Computed values

compound, space group, theory, remark, conduction-band effective mass [m_e]
LiCs4I5, No. 166, r²SCAN, -, 0.36
Pd2CsH, No. 227, r²SCAN, -, 0.50
LiHfRhGe, F-43m, MS1, -, 0.52
K3RbPo2, No. 115, r²SCAN, -, 0.27
AgCdAsS4, I-4, r²SCAN, -, 0.26
AlAgCa2S4, No. 121, r2SCAN+D3(BJ), -, 0.30
AlIn4P5, No. 44, PBEsol, -, 0.08
Al3P2As, No. 119, PBEsol, doubtful, 0.32
TaLaCa2O6, No. 148, r²SCAN, -, 0.79
Ba2Mg2As2O, P63/mmc, r²SCAN, -, 0.35
Pt2ZrS2Se4, No. 12, HSE06, -, 0.78
BiLi4Cs2Sb, No. 25, r²SCAN, -, 0.22